Computed values

We ran r2SCAN on Sc15OsMo8O48 (Fmm2, #42) and found that its heat of formation is -2.95 eV/atom.